When Y on the Ni site (Y<sub>Ni</sub>) in NiSi (Pnma) is calculated with PBEsol on r2SCAN geometries (remark: not checked against measurements), the defect formation energy of dissolved Y, chemical potentials fixed by bulk Y and bulk Ni is 3.57 eV.